Calculated properties

compound  symmetry  functional  formation enthalpy [eV atom⁻¹]
monoclinic Ti₂TlCsO₅  Cm, No. 8  HSE06 hybrid DFT  -2.54
tetragonal Ni₂WTa₃N  P4mm, No. 99  r2SCAN meta-GGA  -0.38
cubic Bi₃La₂Sr₂  I2₁3, No. 199  r²SCAN+rVV10  -1.15
Cs5AgP2  P63/mmc  r2SCAN meta-GGA  -0.37
orthorhombic RuTiPdO₆  Cmmm, No. 65  r2SCAN meta-GGA  -1.64
triclinic Ca₂LiIBr₂ClF  P1, No. 1  r²SCAN+rVV10  -2.49
Na3Zn4InF12  Im-3  r²SCAN+rVV10  -2.65
trigonal RuMg₅Te₃₆O₇₈  P3, No. 143  r2SCAN meta-GGA  -1.23
3R-ScAgO₂  -  r2SCAN meta-GGA  -2.50
cubic Al₂RuMn  Fm-3m, No. 225  r2SCAN meta-GGA  -0.54
Ag2BiCl2F3  P-1  HSE06 hybrid DFT  -1.50
trigonal MgPb₂Cl₆  P-3, No. 147  r²SCAN+rVV10  -1.68